KLaPt2Sb2 (space group Pmm2, No. 25), -1% biaxial strain in the (001) plane by DFT-PBE -> longest K–X distance (X = first-shell neighbor) 3.501 Å, out-of-plane strain normal to (001) 0.916 %
KFeSe2 (space group C2/c, No. 15), -1.5% biaxial strain in the (001) plane by DFT-PBE (remark: not the ground state) -> longest K–X distance (X = first-shell neighbor) 3.529 Å, out-of-plane strain normal to (001) 0.649 %